At the r2SCAN+rVV10 level, Eu2Ba2Sb2O (I4/mmm, tetragonal) (remark: the magnetic order is undecided) shows a net moment of 2.00 μB per atom.
According to r2SCAN+rVV10, ThInBaCsTe5 (Cmc2_1, orthorhombic) has a bulk modulus of 20 GPa.
According to GGA-PBE, Mn2PaP2 (Pnma, orthorhombic) has a volume of 15.5 Å³ per atom.
According to GGA-PBE, MnNaRb2F6 (I4/mmm, tetragonal) has a largest atomic moment of 3.19 μB, a magnetisation of 0.29 T and a lead of parallel spins over the best other order of 0.0 meV per magnetic atom.
According to HSE, AgBaSF (P4/nmm) has a calculated band gap of 2.50 eV.
According to r2SCANh, ordered Hf0.75Ti0.25O2 (P-43m, cubic) has an energy of formation of -3.68 eV per atom.
According to r2SCAN+U, MoAgBa2O6 (P4/mnc, tetragonal) has a density of 6.59 g/cm³, an energy above competing phases of 62 meV/atom and a states at Fermi level of 0.12 per eV per atom.
At the r2SCAN+rVV10 level, Th3Bi2O8I2 (I4/mmm, tetragonal) shows a net moment of 0.00 μB per atom.